* amorphous In-Ga-Zn oxide (In:Ga:Zn = 5:1:3), O atom (bonded to 3 In and 1 Zn at 2.00 to 2.18 Å), defect-free, quenched sample 2: HSE06 on r2SCAN geometries (remark: such values missed their lab check; a learned potential made the glass) ¹⁷O quadrupolar coupling constant C_Q 2.30 MHz
* gas-phase reaction Si(CH3)3(OCH3) + B(OH)(OSiH3)2 → Si(CH3)3(OB(OSiH3)2) + CH3OH, second reactant: a molecular model of boron's hydroxyl; surface modeled: silica: ωB97X-D3(BJ) molar reaction entropy ΔrS at T = 298 K and p = 1 bar -18.1 J/(mol K), ΔZPVE from reactants to products -1.2 kJ/mol
* amorphous InGaZnO4, O atom (bonded to 1 In, 1 Ga and 1 Zn; 2.44 Å from the defect) at an O vacancy (charge 0; the missing O was bonded to 2 Ga and 1 Zn; nearest metals Ga at 1.4 Å, Ga at 1.5 Å, Zn at 2.8 Å, In at 2.9 Å and In at 3.4 Å): DFT-r2SCAN (remark: such values missed their lab check; a learned potential made the glass; includes a lasting rearrangement of the glass) ¹⁷O quadrupolar coupling constant C_Q 5.77 MHz, asymmetry ηQ of the quadrupole coupling tensor 0.22
* the reaction SiHOC(CH3)(CHC(CH3)(O))* → SiOC(CH3)(CHC(CH3)(O))* + H* on Ir(211): rev-vdW-DF2 (remark: this method missed its lab check) activation energy from the adsorbed reactant 0.80 eV
* gas-phase dissociative ionization e⁻ + RuCp(SiH3)(CO)2 → Ru(SiH3)(CO)2 + Cp⁺ + 2 e⁻: ωB97M-V//ωB97X-D3(BJ) (remark: not checked against measurements) thermodynamic threshold (T = 0 K) 12.92 eV
* CH2CHCCH on Al/Co-terminated CoAl(110): r2SCAN+rVV10//rev-vdW-DF2 (remark: the same calculation in rev-vdW-DF2 missed its lab check on binding energies; the slab's lower magnetic state isn't used) harmonic-oscillator adsorption free energy at 10 Pa, 200 °C -2.23 eV, harmonic-oscillator adsorption free energy at 10 Pa, 300 °C -1.92 eV, harmonic-oscillator adsorption free energy at 10 Pa, 400 °C -1.62 eV
* bilayer of PtSSe (S-Pt-Se from the bottom) on H-MoTe2 sliding from AbA BaC to AbA CbA stacking, site letters run upward, cations lowercase and anions uppercase, layers constrained to equal in-plane lattice constants: DFT (LDA) (remark: not checked against measurements) peak interlayer shear stress (out of AbA CbA stacking) 897 MPa
* O-site vacancy in amorphous quaternary In–Ga–Zn–O, In:Ga:Zn = 5:1:6: HISS + transition-state theory with r2SCAN prefactors (remark: a learned potential made the glass; not checked against measurements) standard deviation over samples of Ea for defect diffusion, charge state +2, T from 100 to 400 °C 0.20 eV
* W(CO)6 adsorbed on the clean m-HfO2(-111) surface, molecular adsorbate, areal density 0.76 nm⁻²: RPBE-D3//r2SCAN+rVV10 (remark: not checked against measurements) adsorption energy E_ads (negative = exothermic) -0.53 eV
* bare W(110), full inhibitor layer of (diethylamino)trimethylsilane (bound by SiMe3(NEt2) → SiC7H18N* + ½ H2), 1.48 nm² cell, 2.0 molecules per nm²: optB88-vdW//r2SCAN+rVV10 (remark: r2SCAN+rVV10 missed its lab check on layers' densities and losses) mean reaction energy per molecule -1.12 eV, reaction energy of putting back the most weakly held molecule -1.17 eV
* appearance of H⁺ from gaseous SiHClI under electron impact (co-products: SiClI + 2 e⁻): B2GP-PLYP-D3(BJ)//ωB97X-D3(BJ) (remark: not checked against measurements) thermodynamic threshold (T = 0 K) 15.62 eV
* gas-phase ion-pair formation e⁻ + HfCpMe → HfCp⁺ + CH3⁻ + e⁻: B2GP-PLYP-D3(BJ)//ωB97X-D3(BJ) (remark: not checked against measurements; a ground state's spin is unsure) thermodynamic threshold (T = 0 K) 9.07 eV
* atomic Zn adsorbed on Co(0001): rev-vdW-DF2 (remark: this method missed its lab check on binding energies) harmonic-oscillator adsorption free energy at 10 Pa, 200 °C -0.45 eV, harmonic-oscillator adsorption free energy at 10 Pa, 300 °C -0.26 eV, harmonic-oscillator adsorption free energy at 10 Pa, 400 °C -0.06 eV
* gaseous GeMe3(NH2), name: aminotrimethylgermane: binary-encounter-Bethe (BEB) theory on Hartree-Fock orbitals with an ωB97M-V threshold (remark: not checked against measurements) maximum total ionisation cross section by electron impact 14.8 Å², electron energy at the ionization cross section maximum 72 eV
* planar-constrained hexagonal h-AlN with 8.33% of the cations replaced by In, wz (0001) in-plane lattice, ε∥ = +1%, 1 SQS, Al44In4N48: DFT (LDA) (remark: not checked against measurements) film energy relative to the wurtzite-type film 371.9 meV per formula unit
* Sr and Ge co-doped wurtzite GaN (8.33% and 8.33% of cation sites, respectively), stress-free, Ga40Sr4Ge4N48 SQS supercell, one configuration, monodomain: r2SCAN+rVV10 (remark: this method missed its lab check) d33 3.4 pm/V, d31 -1.6 pm/V, d15 -4.4 pm/V, d33,f with in-plane substrate clamping, along c 2.46 pm/V
* a-Al2O3 slab with 7.2 surface OH per nm², reaction O-H* + Mo(cht)(CO)3 → O-Mo(CO)3(cht·H)* (Mo(cht)(CO)3 = tricarbonyl(cycloheptatriene)molybdenum), 1.11 nm² slab cell, gas phase at 10 Pa: transition-state theory on HSE06-D3(BJ)//r2SCAN+rVV10 (remark: r2SCAN+rVV10 missed its lab check on sticking probabilities; a lower path may exist; one patch of a glass that a learned potential made; the slab has a lower form; with estimated vibrations) log10 of the forward rate constant from the adsorbed state (s⁻¹) at 250 °C -0.6
* MoSi2 (molybdenum silicide) (space group I4/mmm), free-standing (101) slab, 1.19 nm thick,, atomic layers: 12, termination: Si on Mo (both surfaces), as-cut outer layer spacing: 0.99 Å: RPBE on rescaled r2SCAN geometries (remark: not checked against measurements) E − E_bulk per atom at 0 K 0.294 eV/atom, excess energy per unit nominal surface area at 0 K 2.05 J m-2
* bare Ru(0001), MoO2Cl2 adsorbed on a full inhibitor layer of trimethoxy(propyl)silane (bound by Si(nPr)(OMe)3 → SiC6H15O3* + ½ H2; 1.9 per nm²), 1.57 nm² cell: rev-vdW-DF2//r2SCAN+rVV10 (remark: not checked against measurements; it binds more strongly between the inhibitors; the adsorbed precursor is ionized, so this holds only at about one per cell) molecular adsorption energy, E(surface + molecule) − E(surface) − E(molecule) -0.81 eV
* the gas-phase dissociative electron attachment e⁻ + GaCl2(OPh) → GaCl(OPh) + Cl⁻: B2GP-PLYP-D3(BJ)//ωB97X-D3(BJ) (remark: not checked against measurements) thermodynamic threshold (T = 0 K) 0.63 eV
* wurtzite CoO(0001) with 5.7 bridging OH per nm² (a model of native cobalt oxide), reaction O-H* + Ru(tmm)(CO)3 → O-Ru(CO)3(tmm·H)* (Ru(tmm)(CO)3 = tricarbonyl(trimethylenemethane)ruthenium), 1.40 nm² slab cell, gas phase at 10 Pa: transition-state theory on optB88-vdW//r2SCAN+rVV10 (remark: r2SCAN+rVV10 missed its lab check on sticking probabilities; the saddle may be that of another motion; this method nearly closes the oxide's gap; with estimated vibrations) Arrhenius activation energy of the reaction from the adsorbed state at 250 °C 0.80 eV, log10 of the forward rate constant from the adsorbed state (s⁻¹) at 250 °C 4.8, lg(k_rev/s⁻¹), T = 250 °C 5.4, log10(forward TOF / s⁻¹) at 250 °C, without the back reaction -2.8
* otherwise clean Si(001)-2×1 with one P atom occupying the closest equivalent top site that is not bonded to the site, reaction SiH2* → SiH* + H* (decomposition of an adsorbed fragment; the group's H moves to a surface Si atom that is two bonds from its site) bridging the two atoms of one dimer (Si and Si), periodic surface cell, 2.36 nm²: r2SCAN+rVV10 zero-point energy correction to the activation energy -0.10 eV, ΔZPE of reaction -0.02 eV
* antipolar orthorhombic (Pbca) ZrO2 with Y on 12.5% of the cation sites and compensating vacancies on 3.12% of the O sites, with the dopants filling adjacent cation planes in turn, normal to the polar phase's b axis, fully relaxed Zr28Y4O62 supercell: DFT-r2SCAN (remark: not checked against measurements) theoretical E_gap (counting any defect levels) 4.2 eV
* In-Ga-Zn oxide (amorphous, 1:1:2 metal atomic ratio), Zn atom (bonded to 4 O; 3.15 Å from the defect) at an O vacancy holding one H (charge +1; as H on metal; the missing O was bonded to 1 In, 1 Ga and 2 Zn; nearest metals Zn at 1.6 Å, In at 2.0 Å, Ga at 2.5 Å, Zn at 3.1 Å and Zn at 3.3 Å): HSE06 on r2SCAN geometries (remark: such values missed their lab check; a learned potential made the glass; includes a lasting rearrangement of the glass) electric quadrupole interaction constant C_Q(⁶⁷Zn) -11.8 MHz
* a shorted capacitor of wurtzite AlN (0001) between Al(111) electrodes, 8 cation planes thick, fcc Al strained to fit the film, abrupt single-domain model, polarized from bottom to top, with one N moved from the film's outermost layer into the electrode at the top interface, one per 58 Å², neutral cell, planes counted from the interface that the polarization points away from: r2SCAN+rVV10 (remark: not checked against measurements; an electrode reconstructed) local density of states at the Fermi energy in cation plane 1 0.0034 per eV per cation, local density of states at the Fermi energy in cation plane 2 0.00033 per eV per cation, local density of states at the Fermi energy in cation plane 3 3.5e-05 per eV per cation, local density of states at the Fermi energy in cation plane 4 1.6e-05 per eV per cation, local density of states at the Fermi energy in cation plane 5 8.4e-05 per eV per cation, local density of states at the Fermi energy in cation plane 6 0.00091 per eV per cation
* atomic N adsorbed on bare NiSi(010), in the setting Pnma, whose b is the shortest axis, surface concentration 0.89E14 cm-2: rev-vdW-DF2 (remark: the thin slab distorts; the surface is metastable, as it has a lower form) minimum N-Si distance between adsorbate N and surface Si 1.74 Å
* Se vacancy near the interface of h-BN on monolayer WSe2, 1.6 Å into the monolayer WSe2 from interface 2, at a site bonded to 3 W, Fermi level at the VBM of monolayer WSe2, against trigonal Se: r2SCAN+rVV10 (remark: one site in one model; not converged with the cell's size; not checked against measurements) formation energy (q = 0) 3.05 eV, formation energy (q = -1) 4.15 eV
* gaseous BBr3⁺, doublet, cation of: boron tribromide: ωB97X-D3(BJ) shortest center-to-ligand B-Br distance 1.816 Å, max. central atom-ligand distance d(B-Br) 1.916 Å, smallest Br–B–Br bond angle 96 deg, widest angle at boron between two B–Br bonds 132 deg
* MgO (magnesium oxide) (space group Fm-3m), S_O defect, spin-polarized, total moment 0 μB at charge state +4 and 1 μB at charge state +3: HISS (remark: a lower electronic state was found; one charge is never the lowest (negative U); an unsure charge correction; such values missed their lab check) Franck–Condon relaxation energy in charge state +4 after a vertical transition from charge state +3 3.83 eV, Franck–Condon relaxation energy in charge state +3 after a vertical transition from charge state +4 3.23 eV
* sinoite (Si2N2O), F_O–N_O center, q = 0: DFT-r2SCAN (remark: such values missed their lab check) initial-state shift in N 1s core-electron binding energy (ΔCEBE) from its perfect-crystal value, for a single atom 1.6 Å from the defect center -2.39 eV, N 1s ΔBE (initial state, defective minus perfect crystal, 2-atom average at 2.3 Å from the defect center) 0.02 eV, N 1s ΔBE (initial state, defective minus perfect crystal, 2-atom average at 2.6 Å from the defect center) 0.34 eV, N 1s ΔBE (initial state, defective minus perfect crystal, 2-atom average at 3.4 Å from the defect center) -0.36 eV, N 1s ΔBE (initial state, defective minus perfect crystal, 2-atom average at 3.7 Å from the defect center) 0.46 eV, N 1s ΔBE (initial state, defective minus perfect crystal, 2-atom average at 3.8 Å from the defect center) -0.35 eV
* the second intermediate in the aqueous cleavage of the Si-N bond of SiH2(NH2)-NHSiH3 (a cluster model of hydrogen-rich nitride or polysilazane) by F⁻, 3 further explicit waters, etchant at 1 mol/L, associative path; at this point: adduct: ωB97M-V/SMD//B3LYP-D4 Wiberg bond index of the Si–N bond to the leaving group 0.78, intrinsic atomic orbital (IAO) charge on the Si center 1.31 e, charge of the departing N atom in the intrinsic atomic orbital basis -1.19 e, Si–F Wiberg index for the newly created bond 0.44
* gaseous ZrF4(OMe2), name: (dimethyl ether)tetrafluorozirconium: ωB97M-V without VV10//ωB97X-D3(BJ) magnitude of the dipole moment 5.39 D